| Crystal | System | Method | Remark | Reaction energy (relative to the gas-phase molecule and pristine glass, by-product in the gas phase, negative if exothermic) [eV] |
|---|---|---|---|---|
| amorphous SiO₂ network averaging 1/6 OH group per Si atom (model stoichiometry Si₃₆O₇₅H₆) | reaction Si-OH + HCl → Si-Cl + H2O of one molecule with one Si-OH bond, cleavage of one 1.62 Å bond chosen for a low-lying transition state, between an attacked Si bonded to 4 O and a leaving O bonded to 1 H and 1 Si with a bond angle of 118° | PBE0-D3(BJ) on r2SCAN+rVV10 geometries | the same calculation in r2SCAN+rVV10 missed its lab check on reaction energies; the glass is a bond-switching model | 0.07 |